[rev-vdW-DF2] the reaction cyclo[C(CH2CH3)CH2CH2CH2CH]* → cyclo[C(CH2CH3)CH2CH2CHCH]* + H* on Al/Co-terminated CoAl(110) (remark: not checked against measurements): surface reaction energy ΔE, each adsorbate in its own cell = -0.46 eV
[LAK on r²SCAN geometries] low-density amorphous structure of InGaZnO4 at 5.24 grams per cubic centimetre, In atom (neighbours O at 2.12, 2.25, 2.26 and 2.38 Å; nearest metal Zn at 2.96 Å; 2.42 Å from the defect) with the most spin in its sphere at an O vacancy holding one H (charge 0; as H on metal; the missing O was bonded to 2 In and 2 Zn; nearest metals In at 2.1 Å, Zn at 2.4 Å, In at 2.4 Å, Zn at 2.6 Å and Ga at 4.1 Å) (remark: a learned potential made the glass; this form is never the stable one in HSE06): atomic s spin population ρ_s in the PAW sphere = 0.181 electrons, p-projected spin density integrated over the atomic PAW sphere = 0.080 electrons, spin-up minus spin-down d occupation in the atom's PAW sphere = -0.002 electrons
[HSE06 hybrid DFT] self-trapped holes (a peroxide at charge +2) in amorphous In-Ga-Zn oxide (In:Ga:Zn = 1:4:1), on atoms within a few Å of an O site at the top of the valence band, originally bonded to Ga at 1.82 Å, Zn at 2.00 Å, In at 2.12 Å (remark: a learned potential made the glass; not checked against measurements, and a related check on crystals missed; one site in one model): transition level (+2/0) below E_c = 2.29 eV, transition level (+2/0) above E_v = 0.53 eV
[optB88-vdW//rev-vdW-DF2] surface step H2O* + F* → HF* + OH* on the (111) face of iridium (remark: the same calculation in rev-vdW-DF2 missed its lab check; the saddle is only one stage's, and another may be higher; DFT didn't follow the whole path; the top lies below the separated reactants or products): activation barrier from reactants adsorbed at infinite separation = 0.31 eV
[PBEsol on r²SCAN geometries] tungsten interstitial in amorphous TiSi, relaxed from the largest voids, mean over sites (remark: the same calculation in r2SCAN missed its lab check; a learned potential made the glass; single hops understate the barrier to diffusion): migration barrier of the lowest-energy single hop, relative to its starting site = 1.65 eV, dissolution energy at the saddle point of the lowest-barrier hop, relative to bulk W = 2.07 eV
[r²SCAN+rVV10] Y-substituted Pbca Hf0.5Zr0.5O2 (6.25% of cation sites) carrying both compensating (1.56%) and uncompensated (3.12%) vacancies on the O sublattice, stress-free, one quasi-random Hf15Zr15Y2O61 cell (remark: not checked against measurements): energy relative to the polar o-phase (Pca2_1) = -13.5 meV per formula unit
[harmonic transition-state theory on RPBE//rev-vdW-DF2] splitting of chemisorbed SiCl2F2 into adsorbed SiClF2 and a chlorine adatom on Si-terminated Mo3Si(110) (remark: DFT didn't follow the whole path; the reactant is unbound in this method, so this means little): log10(k_f/s⁻¹) at 200 °C = 5.1, log10(k_f/s⁻¹) at 300 °C = 6.3, log10(k_f/s⁻¹) at 400 °C = 7.1
[HSE06-D3(BJ)//r²SCAN+rVV10] NH2/NH-terminated β-Si3N4(0001) (6.0 NH2 nm⁻², 6.0 NH nm⁻²), reaction N-H* + HfI4 → N-HfI3* + HI (first ligand exchange), 1.50 nm² cell (remark: r2SCAN+rVV10 missed its lab check on barriers; a lower path may exist): apparent barrier referenced to separated reactants = -1.21 eV, reverse activation energy from an intermediate = 0.69 eV
[ωB97X-D3(BJ)] gaseous HfCl3⁻, singlet, anion of: hafnium trichloride: Hf–Cl interatomic distance (central atom to ligand) = 2.382 Å, angle subtended at Hf by two Cl atoms = 120 deg
[unimolecular rate theory on r²SCAN-D4//PBE0-D3(BJ)] gaseous IrH(CO)4, 10 Pa in 100 Pa of N2 (remark: the same calculation in ωB97M-V missed its lab check on main-group rates): log₁₀ k_uni,tot (s⁻¹), upper bound for one-step decomposition at T = 100 °C = -0.3, log₁₀ k_uni,tot (s⁻¹), upper bound for one-step decomposition at T = 200 °C = 2.6, log₁₀ k_uni,tot (s⁻¹), upper bound for one-step decomposition at T = 300 °C = 4.2, log₁₀ k_uni,tot (s⁻¹), upper bound for one-step decomposition at T = 400 °C = 5.2, lower bound on the temperature at which the total one-step unimolecular decomposition rate reaches 0.01 s⁻¹ = 60 °C
[PBE0-D3(BJ)] the gas-phase reaction Pb(OEt)2 → PbH(OEt) + MeCHO: transition-state imaginary wavenumber (magnitude) = 302 1/cm, TS C-H bond distance (cleaving bond) = 1.945 Å, TS Pb-O bond distance (cleaving bond) = 2.444 Å, internuclear distance of the partially formed Pb-H bond in the activated complex = 1.935 Å
[r²SCAN+rVV10] Al-doped monoclinic Hf0.5Zr0.5O2 (P21/c) with Al on 6.25% of cation sites and charge-compensating vacancies on 1.56% of O sites, clamped to the polar phase's (001) plane at +3% biaxial strain, in its own lowest orientation, one quasi-random Hf15Zr15Al2O63 cell: Z*(Al), mean = 3.32 e, Z*(Hf), mean = 5.10 e, Z*(Zr), mean = 5.19 e, Z*(O), mean = -2.55 e
[r2SCAN meta-GGA] wurtzite GaN (P63mc), interstitial Ga, charge +3, atom: Ga with 6 N at 1.95 to 2.49 Å and 6 Ga at 2.41 to 2.58 Å, part of the defect: QTAIM atomic charge of Ga in the ground state = 1.54 e, defect-induced change in the Bader charge on gallium = -0.07 e
[rev-vdW-DF2] the reaction PFO* → PO* + F* on Rh(111): stretched P-F bond length in the TS geometry (bond breaking) = 2.22 Å, imaginary frequency of the transition state (magnitude, rigid slab) = 216 1/cm, net Bader charge of the adsorbate at the transition state = -0.36 e, ΔE_ZPE‡ for the forward reaction = -0.04 eV
[PBEsol on r²SCAN geometries] gallium arsenide (F-43m, no. 216), ISF lying in the (111) plane, with 2×10²⁰ free electrons per cm³ (remark: not checked against measurements): fault energy per unit area = 48.4 mJ/m²
[HSE06-D3(BJ)//r²SCAN+rVV10] α-cristobalite SiO2(101) slab terminated by 4.9 single Si–OH groups per nm² of surface, etch step (*O)3Si(SH) + HCl(g) → (*O)3SiCl + H2S(g) (HCl replacing SH), 1.63 nm² cell (remark: r2SCAN+rVV10 missed its lab check on barriers; a higher saddle may lie on the way; a lower path may exist; the saddle covers only a later part of the step; the saddle covers only part of the step): backward activation energy E_a,b (adsorbed products as reference) = 1.60 eV
[one-shot HSE06 on r²SCAN+rVV10 orbitals and geometries] isolated slab with 2 metal-atom layers built from bulk ferroelectric Pca21 Hf0.5Zr0.5O2 in the (111) orientation, polar axis c, Hf and Zr in alternate planes, with 1 × (OH⁻ added on the positive face and H⁺ added on the negative face) per 45 Å² cell (remark: not checked against measurements): surface energy per unit area (mean of both faces, relative to the crystal and free H2O at 0 K) = 0.9 J m⁻², ΔE vs. bulk m-phase (P21/c) and free H2O at 0 K = 730.2 meV per cation, polymorph energy of the bulk from which the slab was cut, measured from the monoclinic (P21/c) bulk = 66.1 meV per cation, E(products) − E(reactants) per pair of charges put on the faces when the bare slab takes up H2O = -1.422 eV
[GGA-PBEsol] Ca-Sn co-doped wurtzite AlN with 16.7% Ca and 16.7% Sn on the cation sites, stress-free, one quasi-random Al32Ca8Sn8N48 cell: ε_⊥^S (static, E ⊥ c) = 10.17, static dielectric constant along c at fixed strain = 11.97
[r²SCAN-D4//PBE0-D3(BJ)] gas-phase reaction SiMe3(NEt2) + HF → SiMe3F + HNEt2 (remark: not checked against measurements): 298 K reaction enthalpy = -106.2 kJ mol⁻¹
[transition-state theory on PBE0-D3(BJ)] gas-phase reaction GeH3(NEtMe) → GeH2 + HNEtMe (remark: not checked against measurements): log10 k∞ (s⁻¹) at 200 °C = -9.4, log10 k∞ (s⁻¹) at 300 °C = -5.4, log10 k∞ (s⁻¹) at 400 °C = -2.6
[r2SCAN meta-GGA] amorphous In-Ga-Zn-O (In:Ga:Zn = 4:2:3), O atom (bonded to 2 In, 1 Ga and 1 Zn at 1.86 to 2.33 Å), defect-free, quenched sample 3 (remark: such values missed their lab check; a learned potential made the glass): oxygen-17 quadrupolar coupling C_Q = -2.45 MHz, η (EFG) = 0.39
[optB88-vdW//rev-vdW-DF2] MoBr4* + SiI3* → MoBr3* + SiBrI3* step on the (112) surface of tetragonal MoSi2 with Si termination (remark: the same calculation in rev-vdW-DF2 missed its lab check; close to its periodic image, so may depend on the cell's size; the path may rise further; only an estimate, as no saddle converged): activation barrier from reactants adsorbed at infinite separation = 1.58 eV
[GGA-PBEsol] polar Pca2₁ Hf0.5Zr0.5O2 containing La on 6.25% of cation sites together with compensating O-site vacancies on 1.56% of O sites, (001) film at 0% biaxial strain, one quasi-random Hf15Zr15La2O63 cell, uniform polarization reversal with oxygen crossing the cation planes, through Pbcm (remark: the same calculation in r2SCAN+rVV10 missed its lab check; real films switch at far lower fields): intrinsic coercive field from the maximum slope of the switching path, forward = 17.0 MV/cm, intrinsic coercive field from the maximum slope of the switching path, backward = 16.4 MV/cm
[scalar-relativistic r²SCAN] isolated Na⁰–W⁰ atom pair, lowest electronic state found, relative to the separate atoms (remark: not checked against measurements): interatomic potential at 0.6 Å = 644.6 eV, interatomic potential at 0.7 Å = 369.1 eV, interatomic potential at 0.8 Å = 224.9 eV
[LAK] Y3Pd2Si3 (Cmcm), r2SCAN structure, axes a < b < c: (ρ₀λ)_a, constant mean free path = 25.2 ×10⁻¹⁶ Ω m², product of bulk resistivity and electron mean free path for current along b, with constant mean free path = 25.1 ×10⁻¹⁶ Ω m², (ρ₀λ)_c, constant mean free path = 82.5 ×10⁻¹⁶ Ω m², constant-mean-free-path ρλ (harmonic mean over the three principal axes) = 32.7 ×10⁻¹⁶ Ω m²
[r²SCAN+rVV10] thiophene adsorbed on bare Ru(0001), coverage 0.99 per nm², reacted: its S on 2 Ru, 1 of its C on 3 Ru, 3 of its C on 1 Ru, 1 of its H on 1 Ru, rearranged, and in the adsorbate 1 S-C bond opened (remark: this method missed its lab check; other products may be lower): reactive adsorption energy relative to the gas-phase molecule (negative = exothermic) = -4.19 eV
[r²SCAN ΔSCF on r²SCAN+rVV10 geometries] ZrO2(-111) (monoclinic, hydroxylated, bridging OH at 4.5 nm⁻²), C atom (in C6H5S; bonded to 2 C and S) of reacted PhSH (split into C6H5S (on Zr) and H (on O)), coverage 0.75 per nm² (remark: its lab check passed, but had no case like this; other products may be lower): BE(C 1s) relative to E_vac of the surface prior to adsorption (single-line experimental calibration) = 289.52 eV
[HSE06 + Boltzmann transport with a constant relaxation time] Y5Ir2 (C2/c), r2SCAN structure, axes b < c < a (remark: the same calculation in r2SCAN missed its lab check on Hall coefficients for a constant mean free path; a component's sign depends on the scattering that is assumed): ordinary R_H at 295 K (low-field limit, directional average, negative if electron-like) = -3.66 ×10⁻¹⁰ m³/C
[transition-state theory on ωB97M-V//r²SCAN+rVV10] amorphous HfO2 with 6.7 OH per nm², reaction HfCl4 → HfCl3* + Cl* at a full inhibitor layer of (dimethylamino)trimethylsilane (bound by SiMe3(NMe2) + H* → SiC3H9* + C2H7N; 2.5 per nm²), less one molecule per cell,, 1.19 nm² cell, gas at 10 Pa (remark: not checked against measurements; an unconfirmed saddle; one patch of a glass that a learned potential made; with estimated vibrations): k_B T² d ln k/dT for the reaction from the adsorbed state at 250 °C = 1.04 eV, log10(k/s⁻¹) from the adsorbed state at 250 °C = 2.7, base-10 logarithm of the per-site forward rate in s⁻¹ at 250 °C, assuming no reverse reaction = 2.7
[transition-state theory on r²SCAN+rVV10 (no better than guessing on published processes)] bare W(110) against amorphous Si3N4 having 4.3 NH2 and 4.3 NH sites per nm², initial uptake of MoCl5 after the inhibitor iodoethane (100 Pa; a full layer wherever it stays), precursor at 10 Pa (remark: this method missed its lab check on sticking probabilities; first steps on ideal surfaces, not a film's selectivity; one patch of a glass that a learned potential made; the slab has a lower form; this approach missed its lab check on selectivity; uptake on Si3N4 may be too high; uptake on W(110) is rough): log10(R_W(110)/R_Si3N4) for uptake at 250 °C = 0.0, log10(R_W(110)/R_Si3N4) for uptake at 400 °C = -0.2
[scalar-relativistic Hartree-Fock] isolated F⁰–Re⁰ atom pair, lowest electronic state found, spin-unrestricted (remark: unlike r2SCAN's): N_α − N_β at R = 0.7 Å = 2, N_α − N_β at R = 1.3 Å = 4, N_α − N_β at R = 1.4 Å = 4
[HSE06 hybrid DFT] wurtzite ZnO (P63mc), N on O's site next to interstitial Zn, charge +2, spin 1/2, about C1 symmetry, nucleus: Zn with 3 O at 1.85 to 2.20 Å, 1 N at 1.97 Å and 2 Zn at 2.48 to 2.67 Å, 1.97 Å from the atom with the most spin (remark: the isotropic part lacks core polarization): a_iso(⁶⁷Zn) = -22.4 MHz, b(⁶⁷Zn) (hyperfine convention A∥ = a + 2b) = -1.79 MHz